Crystal & Case & Functional & Si-O Wiberg bond order (bond to the leaving group) & Intrinsic atomic orbital charge on the central Si [e] & Intrinsic atomic orbital charge on the leaving O [e] \\
\hline
second saddle point along the reaction path for Si–O bond rupture by H3PO4 in water-solvated Si(OSiH3)(OH)2-OSiH3 (cluster model for SiO2) & 6 further explicit waters, etchant at 1 mol/L, associative path; at this point: H transfer & ωB97M-V/SMD//B3LYP-D4 & 0.43 & 1.86 & -0.89 \\